First-principles data

(101)-oriented α-cristobalite SiO<sub>2</sub> with a single-silanol surface concentration of 4.9 × 10¹⁴ cm⁻², adsorbed product of the step O-Mo(NtBu)2(NMe2)* + NH3 → O-Mo(NtBu)2(NH2)* + HNMe2 (earlier: Mo(NtBu)2(NMe2)2 binds at O-H and loses NMe2 as HNMe2), coverage 0.61 per nm²; r2SCAN on r2SCAN+rVV10 geometries (remark: the product may have lower forms); change in vacuum level on adsorption (after minus before): -0.81 eV
Si<sub>3</sub>N<sub>4</sub> (amorphous, 4.3 NH<sub>2</sub> + 4.3 NH per nm²), reacted F2 (split into 2 × F (on Si)), coverage 0.86 per nm²; r2SCAN on r2SCAN+rVV10 geometries (remark: one small patch, and a learned potential made the glass; the surface is metastable, as it has a lower form; other products may be lower); change in vacuum level on adsorption (after minus before): 0.45 eV
aminated monoclinic HfO2(001), with 3.8 bridging NH2 and 3.8 bridging OH per nm², reacted acetic acid (split into C2H3O2 (on Hf) and H (on N)), coverage 0.95 per nm²; r2SCAN on r2SCAN+rVV10 geometries (remark: the surface is metastable, as it has a lower form; other products may be lower); change in vacuum level on adsorption (after minus before): 0.06 eV
hydroxylated α-Al<sub>2</sub>O<sub>3</sub>(0001) (15.3 bridging OH/nm²), adsorbed product of the step O-H* + AlEt3 → O-AlEt2* + C2H6, coverage 0.73 per nm²; r2SCAN on r2SCAN+rVV10 geometries (remark: the product may have lower forms); change in vacuum level on adsorption (after minus before): 0.61 eV
bare Si(100), with buckled dimers (p(2×2)), intact adsorbed BCl3, coverage 0.85 per nm²; r2SCAN on r2SCAN+rVV10 geometries (remark: at best metastable, as a reacted form is lower); change in vacuum level on adsorption (after minus before): 0.95 eV
am-InGaZnO<sub>4</sub> with a surface OH concentration of 6.9 per nm², intact adsorbed ZnCl2, coverage 0.86 per nm²; r2SCAN on r2SCAN+rVV10 geometries (remark: one small patch, and a learned potential made the glass; the surface is metastable, as it has a lower form; a bond of the surface opens); change in vacuum level on adsorption (after minus before): 0.31 eV
OH-terminated m-ZrO<sub>2</sub>(-111) (4.5 bridging OH nm⁻²), reacted PhSH (split into C6H5S (on Zr) and H (on O)), coverage 0.75 per nm²; r2SCAN on r2SCAN+rVV10 geometries (remark: other products may be lower); change in vacuum level on adsorption (after minus before): 0.28 eV
pristine AlN(10-10), reacted SiH4 (split into SiH3 (on N) and H (on Al)), coverage 1.08 per nm²; r2SCAN on r2SCAN+rVV10 geometries (remark: other products may be lower); change in vacuum level on adsorption (after minus before): 0.11 eV